Computed values

## clean platinum (111) surface, reaction Si(nPr)(OMe)3 → Si(nPr)(OMe)2* + OMe* (Si(nPr)(OMe)3 = trimethoxy(propyl)silane), in-plane cell area 1.07 nm², pressure of the gas 10 Pa
transition-state theory on r2SCAN+rVV10 results
remark: this method missed its lab check on sticking probabilities; its electronic state is in doubt
log10 of the prefactor of the reaction from the adsorbed state in s⁻¹ at 250 °C: 10.7
common logarithm of the forward reaction rate coefficient (per second, from the adsorbed state) at 250 °C: 4.1

## otherwise hydrogen-terminated 4H-SiC(000-1) surface with steps one bilayer high, reaction SiHCl3(g) → SiHCl2* + Cl* (dissociative adsorption) at two neighbouring atoms of a step's edge (bare Si and bare Si), periodic surface cell, 2.62 nm²
r2SCAN+rVV10 results
remark: not checked against measurements; a structure isn't fully relaxed; its electronic state is in doubt
ΔE_ads before reaction (negative if bound): -0.39 eV
energy change on going from the separated reactants to the product: -3.12 eV

## RuCp2 adsorbed on Ru/Si-terminated CsCl-type RuSi(110)
r2SCAN+rVV10//rev-vdW-DF2 results
remark: the same calculation in rev-vdW-DF2 missed its lab check
adsorption energy, with more negative values meaning stronger binding: -0.74 eV
E_f [reference phases: Ru(s), CH4(g), H2(g)]: 12.62 eV

## surface vacancy on fcc Cu(331), surface reconstruction not considered
RPBE + transition-state theory with r2SCAN vibrations results
remark: the same calculation in r2SCAN missed its lab check on pure metals' adatoms
log10 of the defect diffusion coefficient in cm²/s at 300 °C perpendicular to [-110]: -9.3
log10 of the mass-transport surface diffusion coefficient multiplied by layer thickness (δD, cm³/s) at 100 °C, ⊥ [-110]: -25.7
log10 of the mass-transport surface diffusion coefficient multiplied by layer thickness (δD, cm³/s) at 300 °C, ⊥ [-110]: -19.3
log10 of the mass-transport surface diffusion coefficient multiplied by layer thickness (δD, cm³/s) at 400 °C, ⊥ [-110]: -17.6

## the hcp Ru(0001) / 12.3 F atoms per nm² / hcp Ru(0001) junction, listed from the bottom up, close-packed rows parallel
PBEsol + Landauer transport results
remark: the same calculation in r2SCAN missed its lab check on sharp joins of pure metals; an idealized interface
RA: 2.81 fΩ m²
mean reflection coefficient for electrons: 82.6 %
ballistic Landauer conductance per unit area: 0.2943 ×10¹⁵ S/m²

## F-modified monoclinic HfO2(001) carrying 7.6 bridging F per nm², after each of 3.8 O per nm² was replaced by 2 F, 1.05 nm^2 surface supercell
r2SCAN+rVV10 results
remark: from a provisional projection; the starting surface has a lower form
average ICOHP of intact back bonds to F and O before modification, for surface Hf that bonds to 1 added F: -3.95 eV
average ICOHP of intact back bonds to F and O after modification, for surface Hf bonded to 1 added F: -4.61 eV

## baddeleyite (zirconium(IV) oxide), W replacing Zr, spin state with total moment 1 μB for defect charge +1 and 2 μB for defect charge 0
HISS results
remark: such values missed their lab check
ΔE_rel at q = +1, initial geometry q = 0: 1.04 eV
HR factor, q = +1, starting at the q = 0 geometry: 18
energy of the effective phonon mode at charge +1, 1D configuration coordinate for the +1/0 transition: 53 meV
ΔE_rel at q = 0, initial geometry q = +1: 1.08 eV
HR factor, q = 0, starting at the q = +1 geometry: 19
energy of the effective phonon mode at charge 0, 1D configuration coordinate for the +1/0 transition: 51 meV

## amorphous In-Ga-Zn oxide (In:Ga:Zn = 2:1:1), O atom (bonded to 3 In at 2.02 to 2.12 Å), defect-free, quenched sample 6
r2SCAN with semicore states results
remark: such values missed their lab check; a learned potential made the glass
¹⁷O quadrupole coupling constant (C_Q): 3.05 MHz